Calculated properties

r2SCAN+rVV10 predicts that PbCsPSe₄ (Pnma) has a ΔHf of -0.70 eV per atom. r2SCAN+U gives MnMgO₃ (Pnma) an average Bader charge of Mg of 1.77 e, an average Bader charge of Mn of 2.02 e and an average Bader charge of O of -1.26 e.